* wurtzite ZnO, (V(Zn)–Si(Zn)) defect complex, charge +2, spin 1, about Cs symmetry, nucleus: Zn with 4 O at 1.93 to 2.01 Å, 2.01 Å from the atom with the most spin, mean of 2 alike: PBEsol on HSE06 geometries (remark: the isotropic part lacks core polarization) isotropic hyperfine coupling constant of ⁶⁷Zn -7.55 MHz, ⁶⁷Zn anisotropic hyperfine constant b (A∥ = a + 2b) 1.16 MHz
* ZnGaInO4 (P2/m), Cr(Ga) defect, Ga and Zn ordered in rows, charge 0, spin 3/2, about Cs symmetry, nucleus: Zn with 4 O at 1.98 to 2.01 Å, 3.35 Å from the atom with the most spin, mean of 2 alike: DFT-HSE06 (remark: the isotropic part lacks core polarization) isotropic hyperfine coupling constant of ⁶⁷Zn 2.83 MHz, ⁶⁷Zn anisotropic hyperfine constant b (A∥ = a + 2b) 0.20 MHz